Calculated properties

With HSE06 (relaxed in HSE06), we obtain for F interstitial in amorphous In-Ga-Zn-O (In:Ga:Zn = 3:1:1) (site where it relaxes to a fluoride ion in the -1 charge state, d(F–In) = 2.24, 2.34, 2.47 Å, E$_{F}$ = E$_{C}$, μ_F = ½E(F$_{2}$)) (remark: a learned potential made the glass; not checked against measurements; one site in one model) an E$_{f}$ (q = -1) of -3.05 eV.
With PBEsol on r2SCAN+rVV10 geometries, we obtain for a Pca2_1 ZrO$_{2}$ (001) slab in vacuum (6 cation layers) (polar axis c, positive face has 1 O swapped out for N and negative face gains an equal number of H⁺ per 27 Å² cell) (remark: not checked against measurements; rough, as the bare film leaves this phase) an E(modified film + released H$_{2}$O) − E(bare film + consumed NH$_{3}$), per pair of charges added to the faces of 2.463 eV.